Computed values

Within rev-vdW-DF2, Mg_5 supported on β-Si3N4 (10-10) with 4.5 NH2 per nm² and 4.5 NH per nm² (lowest form found, unreacted with the surface) (remark: the same calculation in r2SCAN+rVV10 missed its lab check; may include a change of the surface itself) is found to have a dissociation energy for loss of one atom as an isolated adatom of 0.37 eV. Within PBE0-D3(BJ) on r2SCAN+rVV10 geometries, the reaction Si-C + HBr → Si-Br + H-C of one molecule with one Si-C bond in amorphous silicon oxycarbide with 9% C and no H (modelled as Si42C10O64) (at one 1.85 Å bond picked as typical, with the attacked Si bonded to 3 O and 1 C, and the leaving C to 4 Si at angles of 106°, 114° and 122° to the bond) (remark: the same calculation in r2SCAN+rVV10 missed its lab check on reaction energies; the glass is a bond-switching model) is found to have an energy change on reaction, starting from the free gas and the gas-free glass (negative when favoured) of -0.12 eV. Within HSE06, a complex of C substituting for O and an O vacancy in beta-Ga2O3 (C2/m, monoclinic) (on the O site with 3 Ga neighbours at a mean 1.91 Å and the O site with 4 Ga neighbours at a mean 2.01 Å, net spin 0 μB at charge +2 and 1 μB at charge +1, in a metastable form at charge +2) (remark: one charge is never the lowest (negative U); the host also self-traps holes; such barriers missed their lab check, and real ones can be far lower) is found to have a hole capture barrier Eb (classical, CCD, initial charge state q = +1) of 0.22 eV and an Eb (Marcus), hole capture, q = +1 of 0.19 eV. Mg substituting for Si in zinc-blende SiC (net spin 2 μB at charge 0 and 1 μB at charge -1) was studied in HSE06, where its ΔQ in the one-dimensional configuration coordinate diagram (0/-1) equals 0.81 amu^½ Å and its maximum displacement of any atom between the q = 0 and q = -1 geometries equals 0.05 Å. Within TASK, near-interfacial O_i defect in an a-ZrO2/a-Al2O3 stack (0.9 Å into the amorphous Al2O3 from interface 1, bonded to 2 Al + 1 Zr at charge +2, bonded to 3 Al at charge -2) (remark: one site in one model; shallow levels aren't counted; the defect moves or rebonds away from this site; its depth differs with its charge) is found to have a stable charge state at the VBM of amorphous ZrO2 of 2 e and a stable charge state at the CBM of amorphous ZrO2 of -2 e. The etch step *Ga + *OH + HCl(g) + H2O(g) → *Ga-Cl + H2O(g) + H2O(g) (HCl turning OH into H2O, with H2O as the proton's relay) on GaN(0001) with a mixed termination of 75% Ga–OH and 25% Ga–H2O (1.05 nm² cell) was studied in r2SCAN+rVV10 (remark: the polar slab has an unscreened field; the saddle may be that of another motion; the surface is metastable, as it has a lower form), where its zero-point correction to the activation barrier (from an intermediate) equals 0.00 eV and its ZPE(TS) − ZPE(separated reactants) equals 0.25 eV. Within B3LYP-D4/C-PCM, the third intermediate in the aqueous cleavage of the Hf-O bond of HfF3-OSi(OH)3 (a cluster model of a silicate of Hf) by HF2⁻ (3 further explicit waters, etchant at 1 mol/L, a path on which the metal first binds the new group; at this point: with the bond whole and a new group other than water on the metal) is found to have a length of the Hf–O bond to the leaving group of 2.291 Å. a free-standing (111) film of 6 cation layers cut from monoclinic (P21/c) Hf0.5Zr0.5O2 (Hf and Zr in alternate planes, bare, doped with 1 Sr for Hf and 1 O vacancy per 49 Å² cell, dopants in the second cation layer) was studied in one-shot HSE06 on r2SCAN+rVV10 orbitals and geometries (remark: not checked against measurements), where its energy to dissolve NaCl-structure SrO in the host and precipitate monoclinic HfO2 equals -0.047 eV per Sr.